r²SCAN gives InGaNAs (#31) a mean density of states in a window of roughly ±0.4 eV centred on EF of 0.021 states/eV per atom and a Γ-point frequency of the computational cell's topmost phonon branch of 574.6 cm^-1.
r²SCAN gives Al4Nb2La (#139) an ab-plane electron-phonon resistivity at 300 K of 87.67 μΩ·cm, a 300 K lattice-scattering resistivity along c of 51.06 μΩ·cm, an electron-phonon coupling parameter of 0.936 and an electron mean free path (EMFP) at 300 K of 2.391 nm.